Calculated properties

SevenNet-l3i5 (machine-learned potential) gives Rh3Ni3Cu (Cm) a volume of 12.6 Å3/atom.